unsupported (001) nanosheet comprising 6 cationic layers of orthorhombic Pca21-HfO₂, Ti-doped in the outermost cation plane of the positive polar face, 1 Hf replaced per 1×2 cell of 52 Å², 2 OH⁻ per cell added to that face and 2 H⁺ to the negative face, polar axis c by r2SCAN on r2SCAN+rVV10 geometries (remark: not checked against measurements) → solution energy (taking up rutile TiO2 and giving off monoclinic HfO2) -0.740 eV per Ti
unsupported (001) nanosheet comprising 6 cationic layers of orthorhombic Pca21-ZrO₂, polar c direction, each 53 Å² 1×2 cell carrying 2 OH⁻ on its positive polar surface and as many H⁺ on its negative one, with 1 Ti in place of Zr in the outermost cation plane on the negative side by one-shot HSE06 on r2SCAN+rVV10 orbitals and geometries (remark: not checked against measurements) → solution energy (taking up rutile TiO2 and giving off monoclinic ZrO2) -0.343 eV per Ti
a free-standing (100) film of 6 cation layers cut from polar orthorhombic (Pca21) Hf0.5Zr0.5O2, polar axis c, Hf and Zr in alternate planes, 1×2 cell, bare, doped with 1 Ti for Hf per 51 Å² cell, dopants in the outermost cation layer at the face with the lower vacuum level before doping by PBEsol on r2SCAN+rVV10 geometries (remark: not checked against measurements) → solution energy (taking up rutile TiO2 and giving off monoclinic HfO2) -0.805 eV per Ti, change on doping in the vacuum-level step (face with the higher vacuum level before doping minus face with the lower vacuum level before doping) -0.76 eV